Computed values

| Formula | Symmetry | Functional | Result |
|---|---|---|---|
| orthorhombic VMnO3 | Pnma | PBEsol+DMFT at 600 K, paramagnetic | largest instantaneous local magnetic moment along one axis from DMFT 4.85 μ_B; maximum persistent local magnetic moment along one axis in the paramagnetic state (DMFT) 4.83 μ_B; PM-phase electronic gap within DMFT 1.2 eV |
| MgTi3O6 | R3 | r2SCAN+DMFT at 600 K, paramagnetic | largest instantaneous local magnetic moment along one axis from DMFT 1.33 μ_B; maximum persistent local magnetic moment along one axis in the paramagnetic state (DMFT) 0.56 μ_B; DMFT bandgap E_g in the PM phase 0.0 eV |